DFT results

| compound | system | functional | remark | reaction threshold energy from thermochemistry at 0 K [eV] |
|---|---|---|---|---|
| gas-phase dissociative electron attachment e⁻ + IrCp(CO)2 → Ir(CO)2⁻ + Cp | - | r²SCAN-D4//ωB97X-D3(BJ) | not checked against measurements | 1.82 |
| gas-phase ion-pair dissociation e⁻ + SbCl2I → SbCl2⁺ + I⁻ + e⁻ | - | ωB97M-V//ωB97X-D3(BJ) | not checked against measurements | 7.43 |
| dissociative electron attachment to gas-phase BiBr2 yielding BiBr⁻ + Br | - | r²SCAN-D4//ωB97X-D3(BJ) | not checked against measurements | 0.71 |
| gas-phase dissociative ionization e⁻ + ZrCl4(PMe3) → ZrCl3(PMe3) + Cl⁺ + 2 e⁻ | - | PBE0-D3(BJ)//ωB97X-D3(BJ) | not checked against measurements | 17.59 |
| dissociative electron ionisation of an isolated CHFCl molecule into CFCl⁺, atomic hydrogen and 2 outgoing electrons | - | ωB97M-V//ωB97X-D3(BJ) | not checked against measurements | 13.28 |
| the gas-phase dissociative electron attachment e⁻ + AlMe2(nPr) → AlMe2 + nPr⁻ | - | PBE0-D3(BJ)//ωB97X-D3(BJ) | not checked against measurements | 3.33 |
| the gas-phase dissociative electron attachment e⁻ + Ga(CF3) → Ga + CF3⁻ | - | ωB97M-V//ωB97X-D3(BJ) | not checked against measurements | 1.00 |
| the gas-phase dissociative electron attachment e⁻ + TiCl(NH2) → Ti(NH2) + Cl⁻ | - | B2GP-PLYP-D3(BJ)//ωB97X-D3(BJ) | not checked against measurements | 1.59 |
| gas-phase dissociative ionization e⁻ + InMe2(iPr) → InMe(iPr) + CH3⁺ + 2 e⁻ | - | r²SCAN-D4//ωB97X-D3(BJ) | not checked against measurements | 12.50 |
| gas-phase ion-pair dissociation e⁻ + AuI2 → AuI⁺ + I⁻ + e⁻ | - | ωB97M-V//ωB97X-D3(BJ) | not checked against measurements | 7.61 |
| the gas-phase dissociative electron attachment e⁻ + Ni(dmamp) → Ni⁻ + dmamp | dmamp: 1-dimethylamino-2-methyl-2-propoxo | B2GP-PLYP-D3(BJ)//ωB97X-D3(BJ) | not checked against measurements; the double hybrid and the other functionals disagree; spin-contaminated; an electronic state is unsure | 1.79 |
| gas-phase DEA channel SiF(NH2)3 + e⁻ → SiF(NH2)2 + NH2⁻ | - | r²SCAN-D4//ωB97X-D3(BJ) | not checked against measurements | 4.05 |